DFT results

* Cs4GeCl6 [No. 167]: r2SCAN+rVV10 E_f -1.98 eV/atom
* barium platinum silicide BaPt2Si4 [No. 139]: r²SCAN E_f -0.64 eV/atom
* C7H13O8N [P1]: r2SCAN+rVV10 E_f -0.70 eV/atom
* C12H14Cl2N2O2 [No. 15]: r2SCAN+rVV10 E_f -0.25 eV/atom
* Ti-Mo-Ga compound Ti3Mo2Ga [No. 123]: r²SCAN E_f -0.27 eV/atom
* Ir-Pd-Pt compound IrPdPt [No. 156]: r²SCAN E_f 0.07 eV/atom
* magnesium scandium vanadium oxide MgSc2V2O8 [No. 5]: r2SCAN+U E_f -3.07 eV/atom
* manganese iron arsenide Mn2FeAs [No. 216]: r²SCAN E_f -0.02 eV/atom
* CsCuCm2S4 [Cmcm]: r2SCAN+rVV10 E_f -1.83 eV/atom
* yttrium platinum aluminum silicide Y2Pt3AlSi4 [No. 115]: r²SCAN E_f -1.07 eV/atom
* Ti-Bi compound Ti7Bi4 [No. 12]: r²SCAN E_f -0.20 eV/atom
* titanium tantalum telluride TiTaTe4 [No. 10]: r2SCAN+rVV10 E_f -0.61 eV/atom
* Cd3AsI3 [No. 6]: r2SCAN+rVV10 E_f -0.50 eV/atom
* ZrRh2 [P63/mmc]: r²SCAN E_f -0.79 eV/atom
* cesium promethium actinium telluride Cs3Pm2AcTe6 [No. 12]: r2SCAN+rVV10 E_f -1.71 eV/atom
* radium actinium manganese oxide RaAc2Mn2O7 [No. 139]: r2SCAN+U E_f -2.95 eV/atom
* Sr2CrPt3As4 [P-4m2]: r²SCAN E_f -0.83 eV/atom
* rubidium rhodium hydride Rb3Rh2H9 [No. 194]: r²SCAN E_f -0.35 eV/atom
* copper zinc aluminum selenide Cu2ZnAlSe4 [No. 121]: r²SCAN E_f -0.63 eV/atom
* thallium lead vanadium oxide TlPbVO5 [No. 15]: r²SCAN E_f -1.75 eV/atom
* CoTeSe2 [No. 11]: r2SCAN+rVV10 E_f -0.15 eV/atom
* Hf-Ni-Pt compound HfNiPt6 [No. 123]: r²SCAN E_f -0.62 eV/atom
* Pu3Zn22 [I41/amd]: r²SCAN E_f -0.23 eV/atom
* ScIr2Ga [P4/mmm]: r²SCAN E_f -0.82 eV/atom
* ordered Zr0.75Ti0.25Co2 [No. 160]: r²SCAN E_f -0.21 eV/atom
* yttrium iron rhodium boride Y2Fe2Rh3B4 [No. 69]: r²SCAN E_f -0.57 eV/atom
* ScGeSe [No. 129]: r²SCAN E_f -1.17 eV/atom
* InVSe2 [P-6m2]: r²SCAN E_f -0.69 eV/atom
* lanthanum aluminum germanide LaAlGe [No. 187]: r²SCAN E_f -0.79 eV/atom
* La3Mn2Ge7 [Cmmm]: r²SCAN E_f -0.56 eV/atom
* Zr-Au-Zn compound Zr3Au2Zn [No. 123]: r²SCAN E_f -0.44 eV/atom
* cesium zinc chromium sulfide Cs2ZnCrS4 [No. 70]: r2SCAN+rVV10 E_f -1.15 eV/atom